Calculated properties

AlB<sub>3</sub>PAs<sub>3</sub> (#6) / PBEsol (remark: without LO-TO splitting) / top zone-centre optical mode: 674 1/cm
Pt<sub>3</sub>Cd (#221), biaxially strained by -0.8% in the (001) plane / r2SCAN / ρ: 18.14 g cm⁻³ / average distance from each atom to its closest neighbor: 2.808 angstrom / d<sub>min</sub>(Pt–first shell): 2.808 angstrom / maximum first-shell Pt–neighbour separation r<sub>max</sub>: 2.836 angstrom / lattice strain perpendicular to the (001) planes: 1.137 %
TaGe (P-6m2) / PBEsol / average volume per atom: 16.5 Å^3/atom
ScAl<sub>4</sub>P<sub>3</sub>Se<sub>3</sub> (#25) / r2SCAN (remark: without LO-TO splitting) / top zone-centre optical mode: 439 1/cm
GaCuOS (#166), in the unit cell of ScCuOS / r2SCAN / average distance from each atom to its closest neighbor: 2.164 angstrom / average distance from the Ga site to its 4 nearest neighbors: 2.097 angstrom
K2O4RbRe (I-4), at 5 GPa / HISS / calculated electronic band gap: 4.38 eV
Ti<sub>2</sub>TaSi<sub>2</sub> (#127) / AM05 / calculated electronic band gap: 0.00 eV
Sn2SiGe5 (Cm), +3% biaxial strain in the (001) plane, other dimensions held / r2SCAN (remark: without LO-TO splitting) / top zone-centre optical mode: 351 1/cm
CoSbS (cobalt sulfoantimonide) (#198) / DD-r²SCANH / calculated E<sub>g</sub> (direct): 1.261 eV [experiment: CoSbS (Pbca): band gap = 0.69 eV (undoped, from high-temperature resistivity, Arrhenius fit of resistivity)]
Mn<sub>5</sub>Co (#189) / PBEsol / average volume per atom: 10.2 Å^3/atom
RaS<sub>2</sub> (#15), biaxially strained by +1.6% in the (001) plane / PBEsol / E<sub>strained</sub> − E<sub>unstrained</sub>: 2.118 meV per atom / mean biaxial stress (tension positive): 0.691 GPa
In2Ga3AlP2As4 (P1) / LDA / average volume per atom: 23.0 Å^3/atom
CsVOBrCl<sub>3</sub> (#1) / OFR2 / average volume per atom: 27.1 Å^3/atom
MgCdHgSe<sub>3</sub> (#8) / r2SCAN / formation energy per atom: -0.81 eV/atom
CaInVF<sub>6</sub> (#149), uniaxial strain ε = -2.25% along [0001] / PBEsol (remark: doubtful: the cell isn't fully relaxed) / frequency of the lowest Γ-point optical mode (negative values denote imaginary frequencies): 33.02 1/cm
MgBeCd<sub>4</sub>Se<sub>2</sub>Te<sub>4</sub> (#5), uniaxial strain ε = -1% along [010] / PET-MAD-S 1.6 (machine-learned potential) / E<sub>strained</sub> − E<sub>unstrained</sub>: 0.257 meV per atom / uniaxial normal stress (compression negative): -0.273 GPa
Sn<sub>2</sub>O<sub>3</sub> (ditin trioxide) (#148) / PBEsol / ρ: 5.533 g cm⁻³ / average distance from each atom to its closest neighbor: 2.090 angstrom / lattice constant a: 5.354 angstrom / c lattice constant: 20.71 angstrom / average distance between Sn and its 3 nearest neighbours: 2.114 angstrom
Zr<sub>2</sub>Ag<sub>3</sub> (#129) / PBEsol / average volume per atom: 18.7 Å^3/atom
Sr3CaMg6Ga2 (R3m) / r2SCAN / average volume per atom: 27.9 Å^3/atom
Ta<sub>5</sub>Pt<sub>3</sub> (#65) / PBEsol / bulk resistivity at room temperature: 44.4 μΩ cm
CaCu2Sn2 (C2/m), -1.5% uniaxial strain along [001], other dimensions held / HSE06 / DOS near E<sub>F</sub> (about ±0.2 eV): 0.285 states/eV per atom
famatinite-type Cu<sub>3</sub>AsSe<sub>4</sub>, +3% shear deformation between [110] and [001] / r2SCAN / DOS near E<sub>F</sub> (about ±0.2 eV): 0.267 states/eV per atom / E<sub>strained</sub> − E<sub>unstrained</sub>: 2.150 meV per atom / shear stress: 1.067 GPa
ScZnRhO<sub>4</sub> (#74) / r2SCAN / reciprocal of the direction-averaged inverse hole effective mass: 1.873 m₀
monoclinic indium digermanate, +2.4% shear deformation between [100] and [010] / PBEsol / frequency of the lowest Γ-point optical mode (negative values denote imaginary frequencies): -66.64 1/cm